First-principles data

formula & space group & theory & permittivity at 633 nm (ε1) & permittivity at 633 nm (ε2) \\
\hline
MnPt5As & P4/mmm & r²SCAN & -3.8 & 33 \\